Computed values

Within DFT (LDA), scandium aluminum nitride (Sc4Al3N7) in R-3m, rhombohedral (R-3m site ordering, fraction of unlike pairs = 29%) is found to have a calculated minimum direct band gap of 1.423 eV. the V-Zn-Al compound VZn2Al in P4/mmm, tetragonal ((100) in-plane biaxial strain of -3%) was studied in DFT-PBEsol, where its volume per atom equals 13.0 Å3/atom. Within SCAN, hafnium zirconium titanium nitride (Hf2ZrTiN4) in P2/m, monoclinic ((100) in-plane biaxial strain of -2%) is found to have a near-Fermi-level density of states (DOS, window half-width ≈ 0.2 eV) of 0.331 states/eV per atom. MgZn3O4 in R3m was studied in DFT-PBEsol (remark: doubtful), where its ε∞ (isotropic average) equals 4.641 and its n_avg (long-wavelength limit, mean over directions) equals 2.154.